Computed values

According to r2SCAN+rVV10+SOC, ordered Sn₁.₅Si₁.₅Pb (Amm2, No. 38) has a DOS near EF (about ±0.2 eV) of 0.100 states/eV per atom. According to r2SCAN+rVV10+SOC, TaNb3W2C3 (P3m1) has a DOS near EF (about ±0.2 eV) of 0.359 states/eV per atom.